## (1,3-cyclohexadiene)(methylcyclopentadienyl)iridium adsorbed on Ir(111), with a quarter layer of O in fcc hollows (2×2), molecularly adsorbed at 0.98 per nm²
r2SCAN+rVV10 results
remark: partly dissociated, with a bond stretched by over 18%; a bond of the surface opens
largest change in C-H bond length on adsorption: 0.011 Å